First-principles data

## tetragonal HfO2 (P42/nmc), clamped to the polar phase's (101) plane at -1% biaxial strain, in its own lowest orientation
r²SCAN+rVV10 results
cell volume divided by the number of cation sites: 32.61 Å3
σ∥ (mean in-plane stress, tensile positive): -4.3 GPa